Q: What does HSE06 on r2SCAN geometries give for a Ga atom (neighbours O at 1.81, 1.85 and 1.91 Å; nearest metal In at 3.09 Å; 2.0 Å from the defect) with the most spin in its sphere at an O vacancy (charge +1; the missing O was bonded to 2 In and 1 Ga; nearest metals Ga at 2.0 Å, In at 2.3 Å, In at 2.7 Å, Zn at 3.6 Å and Ga at 3.8 Å) in amorphous oxide with a metal composition of In:Ga:Zn = 10:1:1 (remark: a learned potential made the glass; this form is never the stable one in HSE06)?
A: The net s spin on the atom (in its PAW sphere) is 0.093 electrons, the net p spin on the atom (in its PAW sphere) is 0.098 electrons and the net d spin on the atom (in its PAW sphere) is 0.009 electrons.

Task: estimate the r2SCAN result for a Zn atom (neighbours O at 1.93, 2.01 and 2.02 Å; H at 1.68 and 1.99 Å; nearest metal Zn at 2.65 Å; 1.68 Å from the defect) at an O vacancy holding two H (charge +1; as two H on metals; the missing O was bonded to 1 In and 3 Zn; nearest metals Zn at 1.8 Å, Zn at 1.9 Å, Zn at 2.1 Å, In at 2.6 Å and Ga at 3.2 Å) in amorphous In-Ga-Zn oxide (In:Ga:Zn = 1:1:4) (remark: a learned potential made the glass; this form is never the stable one in HSE06).
Answer: net s spin on the atom (in its PAW sphere) 0.000 electrons, net p spin on the atom (in its PAW sphere) 0.010 electrons and net d spin on the atom (in its PAW sphere) 0.046 electrons

Task: estimate the r2SCAN result for a Zn atom (neighbours O at 1.96, 1.97, 2.01 and 2.17 Å; nearest metal Ga at 2.99 Å; 2.08 Å from the defect) at an O vacancy (charge +1; the missing O was bonded to 1 In, 1 Ga and 2 Zn; nearest metals Ga at 1.8 Å, Zn at 2.1 Å, Zn at 2.1 Å, In at 2.7 Å and In at 3.2 Å) in InGaZnO4 in the amorphous phase (remark: a learned potential made the glass; this form is never the stable one in HSE06).
Answer: net s spin on the atom (in its PAW sphere) 0.017 electrons, net p spin on the atom (in its PAW sphere) 0.016 electrons and net d spin on the atom (in its PAW sphere) 0.010 electrons

Task: estimate the r2SCAN result for an O atom (neighbours Ga at 1.86 Å (which has 4 O), In at 2.10 Å (5 O), In at 2.11 Å (4 O); 3.51 Å from the defect) at an O vacancy (charge +1; the missing O was bonded to 1 In, 1 Ga and 2 Zn; nearest metals Zn at 1.8 Å, In at 2.0 Å, Zn at 2.3 Å, Ga at 2.5 Å and Zn at 3.2 Å) in amorphous oxide with a metal composition of In:Ga:Zn = 1:1:2 (remark: a learned potential made the glass; it may ionize in a larger cell; this form is never the stable one in HSE06).
Answer: net s spin on the atom (in its PAW sphere) 0.007 electrons and net p spin on the atom (in its PAW sphere) 0.042 electrons

Q: What does LAK on r2SCAN geometries give for a Ga atom (neighbours O at 1.86, 1.87, 1.88 and 1.89 Å; nearest metal Ga at 2.98 Å; 3.97 Å from the defect) at an O vacancy holding one H (charge 0; as H on metal; the missing O was bonded to 2 In, 1 Ga and 1 Zn; nearest metals In at 2.0 Å, In at 2.1 Å, In at 2.5 Å, Zn at 2.6 Å and Ga at 3.2 Å) in amorphous oxide with a metal composition of In:Ga:Zn = 3:1:1 (remark: a learned potential made the glass; this form is never the stable one in HSE06)?
A: The net s spin on the atom (in its PAW sphere) is 0.003 electrons, the net p spin on the atom (in its PAW sphere) is 0.004 electrons and the net d spin on the atom (in its PAW sphere) is 0.002 electrons.

Task: estimate the LAK on r2SCAN geometries result for a Ga atom (neighbours O at 1.85, 1.90, 1.93, 1.96 and 2.13 Å; nearest metal Ga at 2.78 Å; 4.44 Å from the defect) at an O vacancy (charge +1; the missing O was bonded to 2 Ga; nearest metals Ga at 1.8 Å, Ga at 1.9 Å, Ga at 2.6 Å, Ga at 3.6 Å and Ga at 3.6 Å) in amorphous Ga2O3 (remark: a learned potential made the glass; the structure isn't a minimum in HSE06; this form is never the stable one in HSE06).
Answer: net s spin on the atom (in its PAW sphere) 0.002 electrons, net p spin on the atom (in its PAW sphere) 0.001 electrons and net d spin on the atom (in its PAW sphere) 0.001 electrons

Q: What does r2SCAN give for an O atom (neighbours Ga at 1.85 Å (which has 4 O), Ga at 1.86 Å (3 O), Zn at 1.89 Å (4 O); 3.05 Å from the defect) at an O vacancy holding one H (charge 0; as H on metal; the missing O was bonded to 2 Ga and 2 Zn; nearest metals Zn at 1.8 Å, Zn at 2.2 Å, Ga at 2.7 Å, Ga at 3.1 Å and Ga at 3.4 Å) in amorphous oxide with a metal composition of In:Ga:Zn = 1:3:6 (remark: a learned potential made the glass; this form is never the stable one in HSE06)?
A: The net s spin on the atom (in its PAW sphere) is 0.009 electrons and the net p spin on the atom (in its PAW sphere) is 0.059 electrons.

Task: estimate the HSE06 on r2SCAN geometries result for an In atom (neighbours O at 2.05, 2.11, 2.18 and 2.28 Å; nearest metal Zn at 2.91 Å; 2.23 Å from the defect) at an O vacancy (charge +1; the missing O was bonded to 2 In and 1 Ga; nearest metals Ga at 1.7 Å, In at 2.2 Å, In at 2.4 Å, Ga at 3.2 Å and Zn at 3.4 Å) in amorphous oxide with a metal composition of In:Ga:Zn = 3:1:2 (remark: a learned potential made the glass; it may ionize in a larger cell; this form is never the stable one in HSE06).
Answer: net s spin on the atom (in its PAW sphere) 0.034 electrons, net p spin on the atom (in its PAW sphere) 0.037 electrons and net d spin on the atom (in its PAW sphere) 0.019 electrons

Q: What does r2SCAN give for an In atom (neighbours O at 2.13, 2.17, 2.20, 2.23, 2.29 and 2.44 Å; nearest metal Ga at 3.29 Å; 5.29 Å from the defect) at an O vacancy (charge +1; the missing O was bonded to 3 Ga; nearest metals Ga at 1.7 Å, Ga at 2.1 Å, Ga at 2.4 Å, Ga at 3.4 Å and In at 3.6 Å) in amorphous In-Ga-Zn oxide (In:Ga:Zn = 1:4:1) (remark: a learned potential made the glass; this form is never the stable one in HSE06)?
A: The net s spin on the atom (in its PAW sphere) is 0.002 electrons, the net p spin on the atom (in its PAW sphere) is 0.001 electrons and the net d spin on the atom (in its PAW sphere) is 0.001 electrons.

Task: estimate the r2SCAN result for an O atom (neighbours Ga at 1.80 Å (which has 4 O), Ga at 1.83 Å (3 O); 2.41 Å from the defect) at an O vacancy (charge +1; the missing O was bonded to 3 Ga; nearest metals Ga at 1.8 Å, Ga at 2.1 Å, Ga at 2.6 Å, Ga at 3.1 Å and Ga at 3.1 Å) in amorphous Ga-Zn-O with Ga:Zn = 5:1 (remark: a learned potential made the glass; this form is never the stable one in HSE06).
Answer: net s spin on the atom (in its PAW sphere) 0.008 electrons and net p spin on the atom (in its PAW sphere) 0.086 electrons

Q: What does r2SCAN give for an In atom (neighbours O at 2.07, 2.11, 2.13 and 2.24 Å; nearest metal Ga at 2.81 Å; 2.77 Å from the defect) with the most spin in its sphere at an O vacancy holding one H (charge 0; as H on metal; the missing O was bonded to 3 In and 1 Ga; nearest metals Ga at 1.8 Å, In at 2.2 Å, In at 2.4 Å, In at 2.8 Å and Ga at 3.0 Å) in amorphous In-Ga-O with In:Ga = 1:2 (remark: a learned potential made the glass; this form is never the stable one in HSE06)?
A: The net s spin on the atom (in its PAW sphere) is 0.082 electrons, the net p spin on the atom (in its PAW sphere) is 0.059 electrons and the net d spin on the atom (in its PAW sphere) is 0.014 electrons.

Q: What does HSE06 on r2SCAN geometries give for a Ga atom (neighbours O at 1.85, 1.88 and 1.89 Å; nearest metal Ga at 3.04 Å; 1.84 Å from the defect) with the most spin in its sphere at an O vacancy holding one H (charge 0; as H on metal; the missing O was bonded to 2 Ga and 1 Zn; nearest metals Ga at 1.8 Å, Ga at 2.1 Å, Zn at 2.4 Å, Ga at 3.6 Å and Ga at 3.6 Å) in amorphous Ga-Zn-O with Ga:Zn = 2:1 (remark: a learned potential made the glass; it may ionize in a larger cell; this form is never the stable one in HSE06)?
A: The net s spin on the atom (in its PAW sphere) is 0.196 electrons, the net p spin on the atom (in its PAW sphere) is 0.119 electrons and the net d spin on the atom (in its PAW sphere) is 0.005 electrons.